DFT results

At the DFT-PBEsol level, Al/Ta(110) (single adatom) (remark: the same calculation in r2SCAN+rVV10 missed its lab check on metal adatoms) shows a ΔE$_{ads}$ from the free atom (negative = exothermic) of -3.963 eV.

According to PBEsol ΔSCF on r²SCAN+rVV10 geometries, a Ru atom (in C9H10O3Ru; bonded to 4 C and O, and to 2 Ru of the surface) of reacted tricarbonyl(2,3-dimethylbutadiene)ruthenium (split into C8H10O2Ru (on Ru) and CO (on Ru)) on bare (0001)-oriented ruthenium surface (adsorbed at a surface density of 0.99 × 10¹⁴ per cm²) (remark: not checked against measurements; other products may be lower; less sure for a transition metal in a compound) has a core-level Ru 3d5/2 binding-energy shift (relative to Ru bonded to 7 C in gaseous Ru(dmbd)(CO)3, after adding the adsorbate-free surface's work function) of -1.88 eV.

At the DFT (LDA) level, rock-salt Ga$_{0.75}$Sc$_{0.25}$N doped with 8.33 at.% Lu (cation basis) (fully relaxed Ga$_{32}$Sc$_{12}$Lu$_{4}$N$_{48}$ supercell, one special quasi-random structure) (remark: not checked against measurements) shows an a-axis lattice parameter of 4.302 Å.

At the LAK on r²SCAN geometries level, an H atom (of a hydroxyl; nearest O at 0.989 and 2.51 Å; its O has Zn at 2.05 Å (which has 4 O), In at 2.21 Å (6 O), Zn at 2.25 Å (5 O)) at interstitial H (charge -1; as a hydroxyl; nearest metals Zn at 2.0 Å, Zn at 2.2 Å, Zn at 2.6 Å, In at 2.6 Å and Zn at 2.7 Å) in a-In-Zn-O (cation ratio In:Zn = 1:3) (remark: such values missed their lab check, which had only other elements; a learned potential made the glass; it may ionize in a larger cell; metals trap two of the electrons, and in HSE06 such forms are almost never as stable as charge +1) shows a ²H quadrupolar coupling constant (C_Q) of 0.228 MHz and an electric field gradient asymmetry parameter of 0.07.

At the DFT-r2SCAN level, lanthanum-doped wurtzite AlN (25% of cation sites) (fully relaxed Al$_{36}$La$_{12}$N$_{48}$ supercell, one special quasi-random structure) shows a clamped static relative permittivity perpendicular to the c axis of 13.36 and a static relative permittivity ε$_{r}$ along c at constant strain of 15.38.

According to r²SCAN-D4//ωB97X-D3(BJ), gaseous AlCl2Br (name: bromodichloroaluminium) (remark: this method's mean absolute error is over its lab check's limit) has an ionization energy without geometry relaxation of 10.73 eV.

According to DD-PBE0, an interstitial O2 molecule in amorphous InGaZnO4 (at a site beside a void where it rests at charge 0 as a triplet O2 molecule, with O bonded to no metal, and O bonded to no metal) (remark: a learned potential made the glass; not checked against measurements, and a related check on crystals missed; one site in one model) has a U_eff of 0.95 eV.

At the RPBE on rescaled r²SCAN geometries level, the Ru-F complex (substitutional Ru and off-center substitutional F on two Al sites) in aluminum (Al) (space group Fm$\bar{3}$m, #225) (supercell of 108 sites, pair distance 3.44 Å, ideal sites 4.88 Å apart, 2 shared host neighbours, F with 3 neighbouring Al) (remark: the same calculation in r2SCAN missed its lab check on indium's pairs in Cu and Ag; takes r2SCAN's k-mesh correction, which is too large for this functional; may include binding to the vacancy beside F; may not be converged with the k-mesh) shows an E$_{b}$ (positive if bound) of 0.165 eV.

According to r²SCAN+rVV10, magnesium-doped wurtzite BeO (41.7% of cation sites) (fully relaxed Be$_{28}$Mg$_{20}$O$_{48}$ supercell, one special quasi-random structure) has a V/N$_{cation}$ of 17.46 Å^3, a c/a lattice parameter ratio of 1.544 and a mean internal coordinate u of 0.3883.

According to HSE06 on r²SCAN geometries, an O atom (bonded to 3 In; 3.36 Å from the defect) at an O vacancy (charge 0; the missing O was bonded to 3 In; nearest metals In at 1.8 Å, In at 1.8 Å, In at 2.5 Å, In at 3.4 Å and In at 3.7 Å) in a-In$_{2}$O$_{3}$ (remark: such values missed their lab check; a learned potential made the glass) has a NQCC C_Q for ¹⁷O of 4.88 MHz.

According to r²SCAN on r²SCAN+rVV10 geometries, intact adsorbed HCOOH on clean NiAl(110) slab (adsorbed at a surface density of 1.08 × 10¹⁴ per cm²) has a work function with the adsorbate present of 4.47 eV.

At the r²SCAN+rVV10 with HSE06 band edges level, Sb at the Al position in In$_{3}$AlAs$_{4}$ (space group P$\bar{4}$3m, #215) (ordered alloy, elemental reference states for all atomic chemical potentials) (remark: not checked against measurements) shows a defect formation energy with E$_{F}$ halfway between the VBM and CBM of 2.17 eV and an equilibrium charge state for a mid-gap Fermi level of 2 e.

According to LC-ωPBE-D3(BJ)/SMD//B3LYP-D4, H$_{2}$PO$_{4}$⁻ attack on an Al(OH)$_{2}$(H$_{2}$O)-NHAl(OH)$_{2}$(H$_{2}$O) cluster representing AlN with Al–N bond rupture in aqueous medium (3 additional explicit waters, etchant concentration 1 mol L⁻¹, via initial coordination of the entering ligand to the metal, not the lowest route located) (remark: this method missed its lab check; the metal has fewer neighbors than in many solids, so may react far more easily than its film; the metal may hold too few waters; ωB97M-V's barriers on metals are below measured ones; forms with a further bridge, which can be much lower, were left out) has a Δ‡G at 25 °C (greatest increase from the reactants or any preceding local minimum) of 49.4 kJ/mol.

At the a mean-field microkinetic model on r²SCAN+rVV10//rev-vdW-DF2 (worse than guessing on published processes) level, TiSi$_{2}$ growth on the Si-terminated (111) surface of C54-phase TiSi$_{2}$ by thermal ALD (Ti(CH$_{3}$)Cl$_{3}$ first, Si$_{3}$H$_{8}$ second) (doses: 10 Pa for 2 s then 100 Pa for 10 s, with 5 s purges) (remark: this model missed its lab check; the model has no sink for the precursor's carbon, so any that stays limits growth; saturation is unsure, as dense layers rebuild the surface; no growth of TiSi2, with solid SiC favoured; that may be false, as this functional puts deposition too far uphill) shows a net Si gain per ALD cycle at a substrate temperature of 200 °C of 0.00 atoms/nm², a net Ti gain per ALD cycle at a substrate temperature of 200 °C of 0.00 atoms/nm², a net Si gain per ALD cycle at a substrate temperature of 300 °C of 0.00 atoms/nm², a net Ti gain per ALD cycle at a substrate temperature of 300 °C of 0.00 atoms/nm², a net Si gain per ALD cycle at a substrate temperature of 400 °C of 0.00 atoms/nm² and a net Ti gain per ALD cycle at a substrate temperature of 400 °C of 0.00 atoms/nm².

According to RPBE, N at the Σ7 (321)[-111] symmetric tilt grain boundary in bcc Mo (1.08 solute atoms per nm²) (remark: the same calculation in r2SCAN missed its lab check) has a ΔE$_{seg}$ of the lowest-energy segregation site vs. the most stable bulk Mo site (negative = favourable) of -1.60 eV.

At the r²SCAN on r²SCAN+rVV10 geometries level, a surface Si atom (bonded to 3 Si, and to N of the adsorbate; 0.5 Å below the adsorbate-free surface's top heavy atom) beside intact adsorbed MeNH2 on bare Si(100), with buckled dimers (p(2×2)) (coverage 0.85 per nm²) shows a Bader effective charge of silicon in the ground state of 0.29 e and a final-state Bader charge of Si, including the core-hole charge of -0.57 e.